At the the Boltzmann equation for a metal (r2SCAN, scaled by Ziman's formula, with PBEsol's spin-orbit correction) level, ordered ScHf0.5Ti0.5N2 (R-3m) (spin-orbit: if heavy) shows a phonon-limited resistivity at 77 K by Ziman's formula in r2SCAN, with any correction for spin-orbit coupling of 1.12 μΩ cm.

At the the Boltzmann equation for a metal (r2SCAN, scaled by Ziman's formula, with PBEsol's spin-orbit correction) level, Ca2PtAg intermetallic (Fm-3m) (spin-orbit: if heavy) shows a phonon-limited resistivity at 77 K by Ziman's formula in r2SCAN, with any correction for spin-orbit coupling of 3.71 μΩ cm.

According to the Boltzmann equation for a metal (r2SCAN, scaled by Ziman's formula, with PBEsol's spin-orbit correction), tantalum boride (TaB) (Pnma) (spin-orbit: if heavy) has a phonon-limited resistivity at 77 K by Ziman's formula in r2SCAN, with any correction for spin-orbit coupling of 1.30 μΩ cm.

At the the Boltzmann equation for a metal (r2SCAN, scaled by Ziman's formula, with PBEsol's spin-orbit correction) level, rutile OsO2 (spin-orbit: if heavy) shows a phonon-limited resistivity at 77 K by Ziman's formula in r2SCAN, with any correction for spin-orbit coupling of 1.37 μΩ cm.

At the the Boltzmann equation for a metal (r2SCAN, scaled by Ziman's formula, with PBEsol's spin-orbit correction) level, In2CsSbAs (Pmmn) (spin-orbit: if heavy) shows a phonon-limited resistivity at 77 K by Ziman's formula in r2SCAN, with any correction for spin-orbit coupling of 10.86 μΩ cm.

According to the Boltzmann equation for a metal (r2SCAN, scaled by Ziman's formula, with PBEsol's spin-orbit correction), magnesium hafnium nitride (Mg2HfN2) (P-3m1) (spin-orbit: if heavy) has a phonon-limited resistivity at 77 K by Ziman's formula in r2SCAN, with any correction for spin-orbit coupling of 1.20 μΩ cm.

According to the Boltzmann equation for a metal (r2SCAN, scaled by Ziman's formula, with PBEsol's spin-orbit correction), Th2CN (R-3m) (spin-orbit: if heavy) has a phonon-limited resistivity at 77 K by Ziman's formula in r2SCAN, with any correction for spin-orbit coupling of 3.58 μΩ cm.

According to the Boltzmann equation for a metal (r2SCAN, scaled by Ziman's formula, with PBEsol's spin-orbit correction), LuPd2Cu2 intermetallic (Cmmm) (spin-orbit: if heavy) has a phonon-limited resistivity at 77 K by Ziman's formula in r2SCAN, with any correction for spin-orbit coupling of 2.29 μΩ cm.